formula, space group, case, method, remark, result
Ti6Nb3FeRu2, No. 65, -3% uniaxial deformation along [100], DFT-r2SCAN, -, D(E) averaged from about 0.4 eV below to about 0.4 eV above E_F 0.784 states/eV per atom; strain energy E_s 3.881 meV atom⁻¹; uniaxial stress σ (positive in tension) -2.877 GPa
MnIr3O8, No. 166, -1% uniaxial deformation along [11-20], MS-B86bl, -, D(E) averaged from about 0.4 eV below to about 0.4 eV above E_F 0.648 states/eV per atom; degree of spin polarisation around E_F 4.94 %; largest on-site spin moment 3.008 Bohr magnetons
Nb6Re7, No. 166, -, OFR2, -, D(E) averaged from about 0.4 eV below to about 0.4 eV above E_F 0.949 states/eV per atom
Y3Cu4Ge4, No. 71, -, r2SCAN+SOC, "doubtful: the average over energy may be far from the value at the Fermi level itself, and can even change the other way", D(E) averaged from about 0.4 eV below to about 0.4 eV above E_F 0.218 states/eV per atom
Sr3Cu2Fe2O5S2, I4/mmm, -2% biaxial strain in the (001) plane, DFT-r2SCAN, -, D(E) averaged from about 0.4 eV below to about 0.4 eV above E_F 0.205 states/eV per atom; degree of spin polarisation around E_F -47.30 %; largest on-site spin moment 3.745 Bohr magnetons; strain energy E_s 8.892 meV atom⁻¹; average of the two in-plane principal stresses (tension taken as positive) -3.888 GPa
SrMg2Ir4Si4, No. 121, -2% uniaxial deformation along [100], vdW-DF-cx, -, D(E) averaged from about 0.4 eV below to about 0.4 eV above E_F 0.380 states/eV per atom
Sr2Cr3As2O2, No. 139, spin-unpolarized, MS1, -, D(E) averaged from about 0.4 eV below to about 0.4 eV above E_F 0.703 states/eV per atom
Zr2VCo2Cu, P-1, -, DFT-PBEsol, -, D(E) averaged from about 0.4 eV below to about 0.4 eV above E_F 1.088 states/eV per atom; total-energy difference E − E(ordered C2/m) -0.146 meV atom⁻¹
MgTa5O12, No. 5, lattice parameters set to MgV5O12 values, r2SCAN+D3(BJ)-ATM, -, D(E) averaged from about 0.4 eV below to about 0.4 eV above E_F 0.151 states/eV per atom
Ni2Pd4Cu3Sn3, No. 156, -, DFT (LDA), -, D(E) averaged from about 0.4 eV below to about 0.4 eV above E_F 0.500 states/eV per atom
Hg3Mn4S3Te4, No. 160, lattice parameters set to Hg3Zn4S3Te4 values, DFT-r2SCAN, -, D(E) averaged from about 0.4 eV below to about 0.4 eV above E_F 0.127 states/eV per atom; degree of spin polarisation around E_F -45.27 %; largest on-site spin moment 4.491 Bohr magnetons
Zn2SbNi3O8, No. 166, -, DFT-PBEsol, not the ground state, D(E) averaged from about 0.4 eV below to about 0.4 eV above E_F 0.238 states/eV per atom; degree of spin polarisation around E_F 80.47 %; VRH shear modulus G 62.96 GPa; Young's modulus (Voigt–Reuss–Hill average) 168.6 GPa; C11 255.6 GPa; C12 138.2 GPa